- Ge2O6TiZr in Pm: HSE06 hybrid DFT energy of formation -2.43 eV/atom
- zirconium orthogermanate in I-4m2: DFT (PBEsol) energy of formation -2.50 eV/atom
- Ga3La3Pd2Rh in P-62m: DFT (PBEsol) energy of formation -0.83 eV/atom
- Ge2Pd3Pt in P-6m2: PET-OMat-S (machine-learned potential) energy of formation -0.41 eV/atom
- C42H24N16Se2 in P-1: DFT-LDA energy of formation 0.16 eV/atom
- PbHgSeTe in P2/m: DFT-LDA (remark: doubtful: it includes the strain energy of another functional's geometry) energy of formation -0.20 eV/atom
- Cu7O12Sr in Im-3: AM05 (remark: doubtful: it includes the strain energy of another functional's geometry) energy of formation -0.65 eV/atom
- Li2ZnGeO4 in I-42m: r2SCAN meta-GGA energy of formation -2.07 eV/atom
- bornhardtite (tricobalt tetraselenide): PET-OMat-S (machine-learned potential) energy of formation -0.28 eV/atom; vs observed: Co0.75Se (alloy, γ): formation enthalpy = -71.4 kJ/mol (873 K result recalculated to 298 K with estimated heat capacity, isopiestic vapour pressure)
- Nb2S5Se3V2 in Pm, in the ferromagnetic phase: SOGGA11 (remark: doubtful: it includes the strain energy of another functional's geometry) energy of formation -0.82 eV/atom
- tin(II) selenide in R-3m: rVV10 energy of formation -0.40 eV/atom; vs observed: SnSe (Pnma): formation enthalpy = -88.6 kJ/mol, or -0.459 eV/atom
- NaO4TlZn3 in Cm: MACE-MPA-0 (machine-learned potential) energy of formation -1.36 eV/atom